We ran GW (G₀W₀@r2SCAN) on the ordered Hf0.5Ti0.5S2 (100) surface [No. 4] (11.6-Å-thick slab) and found that its calculated band gap is 1.7 eV.

When antimony-site lead in Y5Sb3 [No. 193] (1-in-12 replacement) is calculated with OFR2 (remark: doubtful: it includes the strain energy of another functional's geometry), the ΔE_sub is 1.0 eV.